First-principles data

With r2SCAN, we obtain for the (112) surface of HfZn3Ga3 (P4/mmm) a surface energy of 0.87 J/m^2.
Calculations on the (111) surface of elpasolite Na2LiAlH6 with r2SCAN yield a surface energy of 0.49 J/m^2.
With r2SCAN, we obtain for the (100) surface of TiO(SO4) (Pnma) a surface energy of 0.48 J/m^2.
With r2SCAN+rVV10, we obtain for the (110) surface of alpha-ZnP2O6 (C2/c) a surface energy of 0.70 J/m^2.
With r2SCAN, we obtain for the (10-10) surface of Li5PS (P63/mmc) a surface energy of 0.46 J/m^2.
With r2SCAN, we obtain for the (210) surface of Sc2FeRh5B2 (P4/mbm) a surface energy of 2.38 J/m^2.
With r2SCAN+rVV10, we obtain for the (100) surface of NaCuS2 (Pnnm) a surface energy of 0.49 J/m^2.
Calculations on the (01-12) surface of Fe6Co (R-3m) with r2SCAN yield a surface energy of 2.64 J/m^2.
With r2SCAN, we obtain for the (21-31) surface of Co4InGe3 (R3) a surface energy of 1.21 J/m^2.
With r2SCAN, we obtain for the (12-30) surface of Nb3Se4 (P63/m) a surface energy of 0.75 J/m^2.
With r2SCAN, we obtain for the (211) surface of Rh3Ge (I4/mcm) a surface energy of 2.05 J/m^2.
Calculations on the (01-18) surface of Ti3MoC4 (R-3m) with r2SCAN yield a surface energy of 1.55 J/m^2.
With r2SCAN, we obtain for the (01-12) surface of SmNpO4 (R-3m) a surface energy of 0.85 J/m^2.
Calculations on the (110) surface of Ni3P (I-4) (without spin polarization) with r2SCAN yield a surface energy of 1.44 J/m^2.
With r2SCAN, we obtain for the (100) surface of ZrWTc2 (Fm-3m) a surface energy of 2.97 J/m^2.
Calculations on the (211) surface of B2 HfCo with r2SCAN yield a surface energy of 2.46 J/m^2.